Computed values

* CsAlTe2 [I-42d, no. 122]: HSEsol theoretical band-gap energy 3.03 eV
* Sr2CrOsO6 [R-3]: DFT (r2SCAN) ρ 7.19 g/cm^3, energy above the convex hull of competing phases -78 meV per atom, energy of cohesion 5.65 eV atom⁻¹
* HSi2O3Br [P1, no. 1]: rev-vdW-DF2 mean atomic volume 18.5 Å³ per atom
* PtIBr [P21/c, no. 14]: r2SCAN+D4 ρ 7.36 g/cm^3, energy above the convex hull of competing phases 14 meV per atom